First-principles data

We ran r²SCAN on a Sc substitutional on Ga (ScGa) in wurtzite gallium nitride (electrically neutral) and found that its shortest Sc–N distance around Sc (×3) is 2.06 Å, its Sc–N stretching force constant for the 3 nearest N neighbors is 10.1 eV/Å², its separation between scandium and its 4th closest neighboring nitrogen atom is 2.08 Å and its bond-stretching force constant k between Sc and its 4th closest N atom is 9.1 eV/Å².